Calculated properties

AgZnGaSe3 (space group Cm, monoclinic), Ag hopping between interstitial positions, ion charge: 1, path: the easiest by r2SCAN+rVV10 on a learned potential's paths => migration barrier 0.02 eV